## Sc2Ti2O7 (C2/m)
Boltzmann equation in r²SCAN results
ratio of coherence conductivity κ_c to total lattice thermal conductivity κ_L at 300 K (BTE with the r2SCAN functional): 8.07 %
max/min LTC anisotropy at 300 K (DFT-r2SCAN + BTE): 1.21
lattice contribution to the thermal conductivity along the least conducting axis at 300 K, calculated by solving the BTE with the r²SCAN functional: 6.42 W/(m K)
mode-averaged phonon linewidth normalized by frequency at 300 K with the r2SCAN meta-GGA: 2.9 %
κ_l,avg at T = 300 K (r²SCAN): 6.93 W/(m K)

## La2Pd2O7 (Fd-3m)
Boltzmann equation in r²SCAN results
ratio of coherence conductivity κ_c to total lattice thermal conductivity κ_L at 300 K (BTE with the r2SCAN functional): 5.65 %
max/min LTC anisotropy at 300 K (DFT-r2SCAN + BTE): 1.00
lattice thermal conductivity along the least conductive direction at 300 K (r2SCAN): 8.92 W/(m K)
mean fractional phonon linewidth at T = 300 K from r²SCAN Boltzmann transport calculations: 1.58 %
κ_l,avg (300 K, phonon BTE, r2SCAN): 8.92 W/(m K)